Simulation summary

With r²SCAN+rVV10, we obtain for a P monomer on the bare WC(0001) surface with W termination (remark: not checked against measurements) an adsorption energy from the free atom (negative if bound) of -5.789 eV.
Calculations on N in-diffusion at Al-terminated RuAl(100) (5.6 N/nm² adlayer (4/cell), weakest-bound atom, subsurface ≤ 2.15 Å deep → 2.15–4.3 Å deep, most stable site of each range, rest on the surface) with BEEF-vdW on rescaled rev-vdW-DF2 geometries (remark: not checked against measurements; metastable, as a structure with another adatom moved lies lower; a lower minimum on the outer side makes the barrier from there higher; not the effective barrier, as the route passes a lower minimum that would trap the atom) yield an energy of the saddle point relative to the starting site (without zero-point energy) of 1.44 eV.